Simulation summary

Ba<sub>4</sub>P<sub>2</sub>S (I4<sub>1</sub>/amd, no. 141), Sb<sub>P</sub> defect, on 1 of 8 sublattice sites / MS-B86bl (remark: doubtful: it includes the strain energy of another functional's geometry) / energy of substitution 0.41 eV
ScZr2PdCu2Al3 (Amm2), Cd substituting for Pd, 1 in 4 / HSE06 (remark: doubtful: it includes the strain energy of another functional's geometry) / energy of substitution 2.58 eV
chalcopyrite CuBSe<sub>2</sub>, Ge<sub>Cu</sub> defect, on 1 of 10 sublattice sites / HSE06 (remark: doubtful: it includes the strain energy of another functional's geometry) / energy of substitution 3.49 eV
ZnMoO4 (P2/c), Pd substituting for Zn, 1 in 4 / PBEsol / energy of substitution 3.15 eV
SrCo2Al9 (P6/mmm), Ni substituting for Co, 1 in 4 / r2SCAN+rVV10 / energy of substitution 0.00 eV
CaNi<sub>4</sub>Ga<sub>8</sub> (C2/m, no. 12), Al<sub>Ni</sub> defect, on 1 of 8 sublattice sites / PBEsol / energy of substitution 0.98 eV
InGa<sub>5</sub>AlAs<sub>7</sub> (Cm, no. 8), S<sub>As</sub> defect (site 7 of 7), on 1 of 21 sublattice sites / r2SCAN (remark: doubtful) / energy of substitution 0.60 eV
La<sub>4</sub>GeAs<sub>2</sub> (I-42d, no. 122), Si<sub>Ge</sub> defect, on 1 of 4 sublattice sites / r2SCAN+rVV10 / energy of substitution 0.45 eV
alpha-lead(IV) oxide, Al<sub>Pb</sub> defect, on 1 of 8 sublattice sites / AM05 (remark: doubtful: it includes the strain energy of another functional's geometry) / energy of substitution -3.03 eV
Zn3Ta2O8 (C2/c), Sb substituting for Zn (site 2 of 2), 1 in 6 / SevenNet-0 (machine-learned potential) / energy of substitution 2.28 eV
Ga<sub>4</sub>PSb<sub>3</sub> (R3m, no. 160), Sn<sub>Sb</sub> defect (site 2 of 3), on 1 of 12 sublattice sites / PET-OMAD-S (machine-learned potential) / energy of substitution 0.64 eV
CaZnIn<sub>5</sub> (P4/mmm, no. 123), Au<sub>Zn</sub> defect, on 1 of 4 sublattice sites / r2SCAN / energy of substitution -0.76 eV